First-principles data

Pd_Si defect in the topmost plane of the Si-terminated (011) surface of IrSi, lattice parameters b < a < c by rev-vdW-DF2 -> height of the palladium atom over the uppermost atoms of the pristine surface 0.46 Å, Pd displacement from the ideal lattice site 0.50 Å, distance from the palladium atom to its nearest silicon neighbor 2.59 Å, distance from the palladium atom to its nearest iridium neighbor 2.64 Å, QTAIM charge of Pd -0.08 e, greatest distance moved by a host atom 0.28 Å